Simulation summary

| crystal | space group | system | lab value | method | remark | result |
|---|---|---|---|---|---|---|
| trigonal GaAl2As3 | P3m1, trigonal | +2.4% (0001) biaxial strain | - | r2SCAN | - | cell volume per atom 23.8 Å³ per atom |
| Si2C | P3m1 | at 6 GPa | - | MACE-MPA-0 (machine-learned potential) | - | cell volume per atom 12.3 Å³ per atom |
| marcasite-type ruthenium diphosphide | - | - | optical gap = 1.0 eV (ceramic, 298 K, approximate, sintered, diffuse reflectance) | HSE06 | - | calculated bandgap energy 1.18 eV |
| NiPdAl2 | P21/m | - | - | PBE | - | formation energy -0.70 eV/atom |
| orthorhombic Ba2HfTiO6 | Pmm2, orthorhombic | - | - | PBEsol | - | a 4.079 Å; b 8.068 Å; c lattice constant 4.129 Å; ρ_calc 7.296 g/cm³; mean nearest-neighbour distance 2.130 Å |
| hexagonal BiVTe4 | P-6m2, hexagonal | - | - | PBE+D3(BJ) | - | formation energy -0.07 eV/atom |
| Sr2NbSnO6 | C2/m | - | - | PBE | - | formation energy -2.51 eV/atom |
| tetragonal Sr2TiNbO6 | P4/mmm, tetragonal | +1.5% (001) biaxial strain | - | PBEsol | - | mean density of states in a window of roughly ±0.2 eV centred on EF 0.216 states/eV per atom; E_strain 6.822 meV atom⁻¹; mean biaxial stress (tension positive) 5.623 GPa |
| cubic silica | P2_13, cubic | [110] axis strained uniaxially by +2.4% | - | PBEsol | - | E_strain 0.921 meV atom⁻¹; uniaxial stress (tension positive) 1.334 GPa |
| tetragonal KMgAs | P4/nmm, tetragonal | in the unit cell of KMgSb | - | PBEsol | doubtful | direction-averaged hole mass mh (harmonic mean) 0.619 m_0 |
| bismuth sulfobromide | - | ultrathin sheet | - | MS2 | - | ionisation energy 6.82 eV |
| zinc-blende silicon carbide | - | - | smallest direct gap = 6.0 eV (3C, 298 K) | GW (G₀W₀@LDA) | - | calculated lowest direct band-gap energy E_dir 5.688 eV |
| monoclinic In7P4As3 | Cm, monoclinic | +2.4% (001) biaxial strain | - | PBE0 | doubtful: the step to a band edge, which was taken from another method's bands, may not hold here | calculated bandgap energy 1.11 eV |
| trigonal ordered HfS1.2Se0.8 | P3m1, trigonal | -2% (0001) biaxial strain | - | PBE+D3(BJ) | - | a 3.577 Å; c lattice constant 29.62 Å; ρ_calc 7.087 g/cm³; mean nearest-neighbour distance 2.570 Å; shortest S–X distance (X in the first shell) 2.522 Å; maximum distance from S to its first-shell neighbors 2.537 Å |
| SiGe7 | Pmm2 | - | - | SevenNet-l3i5 (machine-learned potential) | without LO-TO splitting | highest-frequency Γ mode without LO–TO splitting 337 cm-1 |
| orthorhombic MgCoBO4 | Ccc2, orthorhombic | - | - | r2SCAN | - | maximum site-projected spin moment 2.830 Bohr magnetons |